compound; symmetry; method; remark; lattice parameter along the a axis [Å]; b [Å]; length of lattice vector c [Å]; β angle [deg]
FeTe2O5Br; P21/c; BLYP; it relaxed far from the starting structure; 22.173; 6.780; 15.195; 101.61